Simulation summary

Compound	Symmetry	Functional	Elastic shear modulus [GPa]	Modulus of elasticity in tension [GPa]
Al₃Ga₂ZnTa₂	P4̄m2	r²SCAN	105	252
IrOsTi₂	P4/mmm	r²SCAN	112	292
Mo₂Ta₃N₂	I4/mmm	r²SCAN	141.6	367
TaIr7	P4/mmm	r²SCAN	222	553
Rb2O2	Immm	r²SCAN	11	29
Bi₂YLi₃	P3̄m1	r²SCAN	32	76
ordered TiNI₀.₅Cl₀.₅	P2/c	r2SCAN+rVV10	23	58
Hg₃Tl₄O₄	P2/m	r2SCAN+rVV10	11	30
Re₃SiAs₆	Fmm2	r2SCAN+rVV10	128	312
Zn₂Ca₃Si₄	P6̄2m	r²SCAN	50	119
InPt₂Lu	Imm2	r²SCAN	23	65
AlLaSi	I4₁md	r²SCAN	60	144